Calculated properties

compound, space group, system, functional, result, measured
ReW3S6Se2, P3m1, -, PBE+D3(BJ), crystal density 8.446 g/cm3; mean nearest-neighbor separation 2.425 angstrom; lattice constant a 3.165 angstrom; c 24.65 angstrom; mean distance between the tungsten site and the 6 closest atoms 2.428 angstrom, -
Hf3ZrS8, C2/m, -, LDA, crystal density 5.844 g/cm3; mean nearest-neighbor separation 2.482 angstrom; lattice constant a 12.42 angstrom; lattice parameter b 7.203 angstrom; c 5.611 angstrom; conventional-cell β 90.01 °, -
Sb5Ga2N7, R3m, -, PBEsol, crystal density 5.721 g/cm3; mean nearest-neighbor separation 2.071 angstrom; lattice constant a 3.231 angstrom; c 81.50 angstrom; mean distance between the antimony site and the 4 closest atoms 2.418 angstrom, -
Si2CO2, I-4m2, -, PBE+D3(BJ), crystal density 3.097 g/cm3; mean nearest-neighbor separation 1.718 angstrom; lattice constant a 2.944 angstrom; c 12.39 angstrom; mean distance between the silicon site and the 4 closest atoms 1.762 angstrom, -
FeCuP2O7, C2, -, PBEsol, crystal density 4.098 g/cm3; mean nearest-neighbor separation 1.621 angstrom; lattice constant a 6.579 angstrom; lattice parameter b 8.209 angstrom; c 4.544 angstrom; conventional-cell β 104.3 °, -
Pd2PrSb2, I4/mmm, -, PBE, crystal density 8.543 g/cm3; mean nearest-neighbor separation 2.833 angstrom; lattice constant a 4.521 angstrom; c 11.36 angstrom; mean distance between the palladium site and the 4 closest atoms 2.666 angstrom, -
ordered Na0.5Li0.5Te, P63/mmc, -, r²SCAN, crystal density 4.122 g/cm3; mean nearest-neighbor separation 2.997 angstrom; lattice constant a 4.832 angstrom; c 11.36 angstrom; d_avg (Te site to first-shell neighbours) 2.863 angstrom, -
La2CuSnO6, R-3, -, PBE, crystal density 6.930 g/cm3; mean nearest-neighbor separation 2.144 angstrom; lattice constant a 5.799 angstrom; c 13.73 angstrom; mean distance between the copper site and the 6 closest atoms 2.105 angstrom, -
fcc Al, -, -, r²SCAN, crystal density 2.823 g/cm3; mean nearest-neighbor separation 2.821 angstrom; lattice constant a 3.989 angstrom; shortest Al nearest-neighbor distance 2.821 angstrom, "density = 2.6989 g/cm³ (face-centered cubic), a = 4.05 Å (99.5% purity)"
Ru2PtNiAl4, R-3m, -, PBEsol, crystal density 8.967 g/cm3; mean nearest-neighbor separation 2.517 angstrom; lattice constant a 4.194 angstrom; c 20.56 angstrom; mean distance between the platinum site and the 8 closest atoms 2.601 angstrom, -
InAgLi2, Fm-3m, -, PBEsol, crystal density 5.981 g/cm3; mean nearest-neighbor separation 2.773 angstrom; lattice constant a 6.405 angstrom; mean distance between the indium site and the 8 closest atoms 2.773 angstrom, -
ordered Cd0.5Zn0.5S0.5Se0.5, P-6m2, -, rev-vdW-DF2, crystal density 4.446 g/cm3; mean nearest-neighbor separation 2.453 angstrom; lattice constant a 4.109 angstrom; c 14.76 angstrom; mean distance between the cadmium site and the 3 closest atoms 2.527 angstrom, -
SnSb, P4/mmm, -, PBE, crystal density 6.721 g/cm3; mean nearest-neighbor separation 3.077 angstrom; lattice constant a 4.387 angstrom; c 9.263 angstrom; shortest Sn nearest-neighbor distance 3.071 angstrom, SnSb (phase not stated): density = 6.94 g/cm³
rock-salt AgCl, -, "(110) biaxial strain, ε = +3%", PBE, crystal density 5.314 g/cm3; mean nearest-neighbor separation 2.789 angstrom; shortest Ag–neighbor distance in the first coordination shell 2.789 angstrom; longest Ag bond length in the first coordination shell 2.887 angstrom; relative change in the (110) interplanar spacing -4.128 %, "unstrained AgCl (face centered cubic, Fm-3m): density = 5.56 g/cm³"
HfZrO4, Cmmm, -, PBEsol, crystal density 7.368 g/cm3; mean nearest-neighbor separation 2.080 angstrom; lattice constant a 6.827 angstrom; lattice parameter b 6.842 angstrom; c 3.220 angstrom; mean distance between the zirconium site and the 6 closest atoms 2.096 angstrom, -
Hf3NbO8, Amm2, -, PBEsol, crystal density 9.802 g/cm3; mean nearest-neighbor separation 2.048 angstrom; lattice constant a 3.550 angstrom; lattice parameter b 7.091 angstrom; c 10.18 angstrom; mean distance between the niobium site and the 4 closest atoms 2.034 angstrom, -
VInO4, Cmmm, -, PBEsol, crystal density 5.688 g/cm3; mean nearest-neighbor separation 1.903 angstrom; lattice constant a 6.583 angstrom; lattice parameter b 6.824 angstrom; c 2.987 angstrom; mean distance between the indium site and the 6 closest atoms 2.129 angstrom, VInO4 (phase not stated): density = 4.61 g/cm³ (crystalline phase)
AlB3N2Sb2, Cm, -, r²SCAN, crystal density 5.250 g/cm3; mean nearest-neighbor separation 1.782 angstrom; lattice constant a 12.77 angstrom; lattice parameter b 2.798 angstrom; c 6.587 angstrom; conventional-cell β 117.2 °, -
RuAsBr, P-6m2, -, rev-vdW-DF2, crystal density 6.903 g/cm3; mean nearest-neighbor separation 2.597 angstrom; lattice constant a 3.339 angstrom; c 12.75 angstrom; mean distance between the ruthenium site and the 6 closest atoms 2.597 angstrom, -
In, R-3m, -, PBE, crystal density 6.826 g/cm3; mean nearest-neighbor separation 3.237 angstrom; lattice constant a 3.607 angstrom; c 7.435 angstrom; mean distance between the indium site and the 3 closest atoms 3.237 angstrom, "In (distorted cubic close-packed, I4/mmm): density = 7.29 g/cm³ (298 K)"
NiIrSi, F-43m, -, PBE, crystal density 10.84 g/cm3; mean nearest-neighbor separation 2.404 angstrom; lattice constant a 5.551 angstrom; mean distance between the iridium site and the 4 closest atoms 2.404 angstrom, -
Cd3HgZn2S6, P3m1, -, PBE, crystal density 4.929 g/cm3; mean nearest-neighbor separation 2.464 angstrom; lattice constant a 4.073 angstrom; c 20.18 angstrom; mean distance between the sulfur site and the 4 closest atoms 2.507 angstrom, -
V2Te3, R-3, -, PBE, crystal density 6.441 g/cm3; mean nearest-neighbor separation 2.752 angstrom; lattice constant a 6.849 angstrom; c 18.45 angstrom; mean distance between the vanadium site and the 6 closest atoms 2.762 angstrom, -
BaCa3S, Pm-3m, -, PBE, crystal density 2.461 g/cm3; mean nearest-neighbor separation 3.142 angstrom; lattice constant a 5.803 angstrom; mean distance between the barium site and the 12 closest atoms 4.103 angstrom, -